Computed values

Within LAK ΔSCF on r2SCAN geometries, an O atom (neighbours Ga at 1.90 Å (which has 4 O), Zn at 2.14 Å (4 O), In at 2.18 Å (4 O), Zn at 2.22 Å (4 O); 2.51 Å from the defect) at an O vacancy (charge +2; the missing O was bonded to 1 Ga and 3 Zn; nearest metals Zn at 2.1 Å, Zn at 2.1 Å, Ga at 2.1 Å, Zn at 2.3 Å and Ga at 3.1 Å) in amorphous InGaZnO₄ (remark: not checked against measurements; a learned potential made the glass; without the cell's charged background, about 0.2 eV higher per unit of positive charge) is found to have a core-level O 1s binding-energy shift (relative to its element's mean in the defect-free film) of 0.86 eV.